We ran HSE06 on r2SCAN geometries on an O atom (bonded to 4 In; 3.44 Å from the defect) at an O vacancy holding one H (charge +1; as H on metal; the missing O was bonded to 3 In; nearest metals In at 2.2 Å, In at 2.5 Å, In at 2.6 Å, In at 2.8 Å and Ga at 3.0 Å) in amorphous indium gallium oxide with an atomic In:Ga ratio of 3:1 (remark: such values missed their lab check; a learned potential made the glass) and found that its ¹⁷O quadrupolar coupling constant C_Q is -1.54 MHz. When an O atom (bonded to 1 In, 1 Ga and 2 Zn; 3.38 Å from the defect) at interstitial H (charge -1; as a hydroxyl; nearest metals In at 2.7 Å, Zn at 2.7 Å, Zn at 2.7 Å, Ga at 2.9 Å and Zn at 3.0 Å) in amorphous mixed oxide of indium, gallium and zinc in the atomic proportions 2:1:2 is calculated with LAK on r2SCAN geometries (remark: such values missed their lab check; a learned potential made the glass; metals trap two of the electrons, and in HSE06 such forms are almost never as stable as charge +1; includes a lasting rearrangement of the glass), the ¹⁷O quadrupolar coupling constant C_Q is -3.60 MHz. When an O atom (bonded to 1 In and 2 Ga; 2.50 Å from the defect) at interstitial H (charge -1; as H on metal; nearest metals Ga at 1.5 Å, Ga at 2.6 Å, Ga at 2.6 Å, In at 2.9 Å and Zn at 3.2 Å) in amorphous mixed oxide of indium, gallium and zinc in the atomic proportions 1:4:1 is calculated with LAK on r2SCAN geometries (remark: such values missed their lab check; a learned potential made the glass; usually not the lowest form at this charge; includes a lasting rearrangement of the glass), the ¹⁷O quadrupolar coupling constant C_Q is 5.21 MHz. When an O atom (bonded to 4 In at 2.09 to 2.53 Å) in amorphous mixed oxide of indium, gallium and zinc in the atomic proportions 10:1:1 (sample 5, generated by quenching, no defect introduced) is calculated with r2SCAN (remark: such values missed their lab check; a learned potential made the glass), the ¹⁷O quadrupolar coupling constant C_Q is 2.82 MHz and the electric field gradient asymmetry parameter is 0.78.